## alpha-cristobalite SiO₂ (101) surface carrying 4.9 × 10¹⁴ single silanols/cm², band of the antisymmetric deformation of CH3 bonded to N (8 modes per cell) at the reacting site before the step O-Hf(C5H5)(NMe2)2* → O-HfH(C5H5)(NMe2)* + MeN=CH2 (earlier: HfCp(NMe2)3 binds at O-H and loses NMe2 as HNMe2), 1.6 nm² cell
DFT-PBEsol results
remark: such values missed their lab check in r2SCAN+rVV10
intensity-weighted ⟨ν̃_harm⟩: 1415 cm^-1

## amorphous Al2O3 with 7.2 OH per nm², reaction O-H* + Si2H6 → O-SiH2(SiH3)* + H2, 1.11 nm² cell
r²SCAN+rVV10 results
remark: includes a surface proton's move; one patch of a glass that a learned potential made; the slab has a lower form
newly formed Si-O bond length in the product: 1.68 Å